Calculated properties

At the DFT (r2SCAN) level, the (110) surface of CaThSi2 (C2/c) shows a surface energy per unit area of 0.94 J/m^2.
At the r2SCAN+rVV10 level, the (010) surface of K2PdSb2 (Cmcm) shows a work function Φ of 2.17 eV.
According to HSE06+D3, ordered In0.5Al0.5Sb (I-42d) has a calculated VBM–CBM gap of 1.57 eV.
According to DFT (r2SCAN), In2Zr8N9 (R-3m) has a ρ of 6.95 g/cm³, a decomposition energy ΔEd (compound minus competing phases) of 40 meV/atom, an E_coh of 6.57 eV per atom and an electronic DOS g(EF) of 0.28 per eV per atom.